DFT results

| Compound | Case | Theory | Remark | Change in electron barrier height at the top interface relative to the stoichiometric interface [eV] |
|---|---|---|---|---|
| shorted Hf$_{0.5}$Zr$_{0.5}$O$_2$-based FeCAP (Pca21 phase, (111) orientation) with Pt(111) electrodes | 6 cation planes thick, ordered alloy, fcc Pt strained to fit the film, abrupt single-domain model, polarization counted from cubic fluorite, with Nb in place of all the outermost cations and 1/2 O added for each outermost cation at its top interface, polarized toward the top interface | LDA on r²SCAN+rVV10 geometries | not checked against measurements; an electrode reconstructed; rough, as the potential in the film isn't linear; the film became distorted at an interface; an electrode reconstructed in the reference capacitor | -0.40 |
| MFM capacitor at V = 0 (film: Pca21 Hf$_{0.5}$Zr$_{0.5}$O$_2$ (001), both electrodes: RuO$_2$ (100) with O termination) | 8 cation planes thick, ordered alloy, rutile RuO2 strained to fit the film, abrupt single-domain model, polarization counted from cubic fluorite, with 1/2 O removed and 1/2 N added for each outermost cation at its top interface, polarized toward the top interface | RPBE on r²SCAN+rVV10 geometries | not checked against measurements; an electrode reconstructed; the film became distorted at an interface; sensitive to spin in the reference capacitor; the reference film became distorted at an interface | -0.16 |
| MFM capacitor at V = 0 (film: Pca21 ZrO$_2$ (001), both electrodes: Mo (110)) | 8 cation planes thick, bcc Mo strained to fit the film, abrupt single-domain model, polarization counted from cubic fluorite, with 1 O added for each outermost cation at its top interface, polarized away from the top interface | TASK on r²SCAN+rVV10 geometries | not checked against measurements | 0.37 |
| MFM capacitor at V = 0 (film: Pca21 ZrO$_2$ (111), both electrodes: Ru (0001)) | 6 cation planes thick, hcp Ru strained to fit the film, abrupt single-domain model, polarization counted from cubic fluorite, with 1/2 N added for each outermost cation at its top interface, polarized away from the top interface | PBEsol on r²SCAN+rVV10 geometries | not checked against measurements | 0.25 |
| a shorted capacitor of polar (Pca21) Hf0.5Zr0.5O2 (111) between Ir(111) electrodes | 6 cation planes thick, ordered alloy, fcc Ir strained to fit the film, abrupt single-domain model, polarization counted from cubic fluorite, with 1/2 N added for each outermost cation at its top interface, polarized toward the top interface | TASK on r²SCAN+rVV10 geometries | not checked against measurements | 0.03 |
| MFM capacitor at V = 0 (film: Pca21 Hf$_{0.5}$Zr$_{0.5}$O$_2$ (111), both electrodes: Ru (0001)) | 6 cation planes thick, ordered alloy, hcp Ru strained to fit the film, abrupt single-domain model, polarization counted from cubic fluorite, with Zr in place of all the outermost cations at its top interface, polarized toward the top interface | TASK on r²SCAN+rVV10 geometries | not checked against measurements | 0.07 |
| a shorted capacitor of wurtzite AlN (0001) between Pt(111) electrodes | 8 cation planes thick, fcc Pt strained to fit the film, abrupt single-domain model, with 1/3 N removed and 1/3 O added for each outermost cation at its top interface, polarized away from the top interface | RPBE on r²SCAN+rVV10 geometries | not checked against measurements; an electrode reconstructed; an electrode reconstructed in the reference capacitor | -0.09 |
| MFM capacitor at V = 0 (film: Pca21 HfO$_2$ (001), both electrodes: TiN (111) with Ti termination) | 8 cation planes thick, rock-salt TiN strained to fit the film, abrupt single-domain model, polarization counted from cubic fluorite, with 1/2 O added and 1/2 H added for each outermost cation at its top interface, polarized away from the top interface | r²SCAN+rVV10 | not checked against measurements | -0.04 |
| shorted metal/Al$_{0.67}$Sc$_{0.33}$N/metal structure ((0001)-oriented wurtzite film, Ru(0001) electrodes) | 8 cation planes thick, ordered alloy with zigzag chains of the rarer cation, hcp Ru strained to fit the film, abrupt single-domain model, with 1/3 N removed for each outermost cation at its top interface, polarized away from the top interface | RPBE on r²SCAN+rVV10 geometries | not checked against measurements | -0.10 |